Calculated properties

| Crystal | Space group | Theory | Dense L/S contrast of the mask [%] | Mask's best-focus shift between two pitches [nm] |
|---|---|---|---|---|
| magnesium iron phosphide MgFeP | P4/nmm | Meep, on r2SCAN | 95.1 | 6.5 |
| yttrium scandium sulfide YSc4S6 | Cmcm | Meep, on r2SCAN | 98.6 | 6.3 |
| YFe5Si3 | P4/mmm | Meep, on r2SCAN | 96.8 | 5.4 |
| dysprosium nickel arsenide DyNi4As2 | P42/mnm | Meep, on r2SCAN | 97.3 | 5.5 |
| Pd5Au2Sn intermetallic | I4/mmm | Meep, on r2SCAN+rVV10 | 96.7 | 7.5 |
| titanium gallium oxide Ti3GaO | Cmcm | Meep, on r2SCAN | 94.7 | 8.1 |
| praseodymium beryllium silicide Pr3Be4Si4 | Immm | Meep, on r2SCAN | 92.3 | 9.9 |
| Heusler Fe2VSi | - | Meep, on r2SCAN | 95.1 | 6.4 |
| MgSnBi2 intermetallic | I-42d | Meep, on r2SCAN+rVV10 | 93.0 | 15.4 |
| Ta6Ga5 intermetallic | P63/mmc | Meep, on r2SCAN | 95.1 | 5.4 |
| Y4AsTe3 | Cmmm | Meep, on r2SCAN+rVV10 | 94.6 | 6.4 |
| SrZn | Cmcm | Meep, on r2SCAN | 95.7 | 13.9 |